{"compound": "monoclinic Cu2ZnGa2Se5", "space_group": "Cm, No. 8", "method": "MACE-MPA-0 (machine-learned potential)", "formation energy [eV/atom]": -0.53}
{"compound": "monoclinic GaAlPSb", "space_group": "Cm, No. 8", "method": "mBEEF", "remark": "doubtful: it includes the strain energy of another functional's geometry", "formation energy [eV/atom]": -0.35}
{"compound": "Fe2Co2Ni5Au3", "space_group": "Cm", "method": "DFT-PBEsol", "formation energy [eV/atom]": 0.07}
{"compound": "CoTe2", "space_group": "C2/m", "method": "DFT-HSE06", "remark": "doubtful: it includes the strain energy of another functional's geometry", "formation energy [eV/atom]": -0.16, "experiment": "CoTe2 (Pnnm): formation enthalpy = -19.5 kcal/mol (measured at 603-723 K, corrected to 298 K with estimated heat capacity change, emf cell)"}
{"compound": "orthorhombic CaBiO2I", "space_group": "Cmcm, No. 63", "method": "DFT-PBEsol", "formation energy [eV/atom]": -1.94}
{"compound": "Zn10STe9", "space_group": "Cm", "method": "AM05", "remark": "doubtful: it includes the strain energy of another functional's geometry", "formation energy [eV/atom]": -0.42}
{"compound": "monoclinic CsAuClF2", "space_group": "C2/m, No. 12", "method": "DFT-PBEsol", "formation energy [eV/atom]": -1.53}
{"compound": "monoclinic AgAs2", "space_group": "P21/c, No. 14", "method": "PET-OMat-S (machine-learned potential)", "formation energy [eV/atom]": 0.06}
{"compound": "Hf2Ir2CoNiAlGa", "space_group": "I212121", "method": "MACE-MPA-0 (machine-learned potential)", "remark": "doubtful: it relaxed to a cell whose proportions differ from the given one's by over 8%", "formation energy [eV/atom]": -0.72}
{"compound": "cubic CsRbCa2H6", "space_group": "Fm-3m, No. 225", "method": "r²SCAN-L", "formation energy [eV/atom]": -0.50}
{"compound": "orthorhombic HfRh6Al5", "space_group": "Cmmm, No. 65", "method": "r²SCAN+SOC", "remark": "doubtful: it includes the strain energy of another functional's geometry", "formation energy [eV/atom]": -1.12}
{"compound": "tetragonal HfPtPd2", "space_group": "I4/mmm, No. 139", "method": "r²SCAN+D3(BJ)", "formation energy [eV/atom]": -0.92}